Computed values

the reaction Rh(MeCp)(chd)* → Rh(cyclo[C(CH2)CHCHCHCH])(chd)* + H* on Rh(111) (chd: 1,3-cyclohexadiene) was studied in harmonic transition-state theory on RPBE//rev-vdW-DF2 (remark: the reactant is unbound in this method, so this means little), where its log10 of the forward rate coefficient in s⁻¹ at 200 °C equals 8.4, its log10 of the forward rate coefficient in s⁻¹ at 300 °C equals 9.1 and its log10 of the forward rate coefficient in s⁻¹ at 400 °C equals 9.7.
CH3CH2CH2(a) → CH3CHCH2(a) + H(a) on the Ru(10-11) facet was studied in harmonic transition-state theory on RPBE//rev-vdW-DF2, where its log10 of the forward rate coefficient in s⁻¹ at 200 °C equals 11.3, its log10 of the forward rate coefficient in s⁻¹ at 300 °C equals 11.6, its log10 of the forward rate coefficient in s⁻¹ at 400 °C equals 11.8 and its base-10 logarithm of the per-site reverse rate constant in s⁻¹ at 300 °C and unit coverages equals 7.7.
Within harmonic transition-state theory on rev-vdW-DF2, the reaction H2* + Cl* → HCl* + H* on Si-terminated MnP-type RhSi(011) (axes b < a < c) (remark: this method missed its lab check on barriers) is found to have a log10 of the forward rate coefficient in s⁻¹ per surface site at 200 °C, for unit coverages of the reactants of -0.4, a log10 of the forward rate coefficient in s⁻¹ per surface site at 300 °C, for unit coverages of the reactants of 1.3, a log10 of the forward rate coefficient in s⁻¹ per surface site at 400 °C, for unit coverages of the reactants of 2.5 and a base-10 logarithm of the per-site reverse rate constant in s⁻¹ at 300 °C and unit coverages of 10.2.
Within harmonic transition-state theory on optB88-vdW//rev-vdW-DF2, the reaction CH3NH* → CH2NH* + H* on Al/Ir-terminated IrAl(110) (remark: the same calculation in rev-vdW-DF2 missed its lab check on barriers) is found to have a log10 of the forward rate coefficient in s⁻¹ at 200 °C of 5.7, a log10 of the forward rate coefficient in s⁻¹ at 300 °C of 6.9, a log10 of the forward rate coefficient in s⁻¹ at 400 °C of 7.8 and a base-10 logarithm of the per-site reverse rate constant in s⁻¹ at 300 °C and unit coverages of 4.5.
*CHNH → *CNH + *H on NiSi2(111) (Si-terminated) was studied in harmonic transition-state theory on optB88-vdW//rev-vdW-DF2 (remark: the same calculation in rev-vdW-DF2 missed its lab check on barriers), where its log10 of the forward rate coefficient in s⁻¹ at 200 °C equals 2.7, its log10 of the forward rate coefficient in s⁻¹ at 300 °C equals 4.5, its log10 of the forward rate coefficient in s⁻¹ at 400 °C equals 5.8 and its base-10 logarithm of the per-site reverse rate constant in s⁻¹ at 300 °C and unit coverages equals 8.5.
Within harmonic transition-state theory on r2SCAN+rVV10//rev-vdW-DF2, splitting of CCHCO* into co-products CHC* and CO* on the (110) face of molybdenum (remark: the same calculation in rev-vdW-DF2 missed its lab check on barriers) is found to have a log10 of the forward rate coefficient in s⁻¹ at 200 °C of 5.9, a log10 of the forward rate coefficient in s⁻¹ at 300 °C of 7.3, a log10 of the forward rate coefficient in s⁻¹ at 400 °C of 8.2 and a base-10 logarithm of the per-site reverse rate constant in s⁻¹ at 300 °C and unit coverages of -0.3.
the reaction AlCpI* → AlI* + (Cp)* on Al-terminated γ-TiAl(110) was studied in harmonic transition-state theory on r2SCAN+rVV10//rev-vdW-DF2 (remark: the same calculation in rev-vdW-DF2 missed its lab check on barriers; the slab's lower magnetic state isn't used), where its log10 of the forward rate coefficient in s⁻¹ at 200 °C equals 8.2, its log10 of the forward rate coefficient in s⁻¹ at 300 °C equals 8.9, its log10 of the forward rate coefficient in s⁻¹ at 400 °C equals 9.5 and its base-10 logarithm of the per-site reverse rate constant in s⁻¹ at 300 °C and unit coverages equals 10.5.
the reaction WF* + H* → W* + HF* on W(110) was studied in harmonic transition-state theory on r2SCAN+rVV10//rev-vdW-DF2 (remark: the same calculation in rev-vdW-DF2 missed its lab check on barriers; probably too high; only an estimate, as no saddle converged), where its log10 of the forward rate coefficient in s⁻¹ per surface site at 200 °C, for unit coverages of the reactants equals -13.7, its log10 of the forward rate coefficient in s⁻¹ per surface site at 300 °C, for unit coverages of the reactants equals -8.6, its log10 of the forward rate coefficient in s⁻¹ per surface site at 400 °C, for unit coverages of the reactants equals -4.9 and its base-10 logarithm of the per-site reverse rate constant in s⁻¹ at 300 °C and unit coverages equals 12.4.